When MoSb [Pm-3m, #221] is calculated with MACE-MPA-0 (machine-learned potential), the bulk modulus B is 170 GPa.